Calculated properties

| crystal | functional | remark | result |
|---|---|---|---|
| melt-quenched amorphous Si0.58Y0.28B0.14O0.751N0.693 | r2SCAN+rVV10 | a learned potential made the glass | average Born effective charge of B 2.01 e; average Born effective charge of N -2.36 e; average Born effective charge of O -2.05 e; average Born effective charge of Si 3.21 e; average Born effective charge of Y 3.69 e |
| melt-quenched amorphous Ge26Te49S25 | r2SCAN+rVV10 | a learned potential made the glass | average Born effective charge of Ge 2.45 e; average Born effective charge of S -1.88 e; average Born effective charge of Te -0.33 e |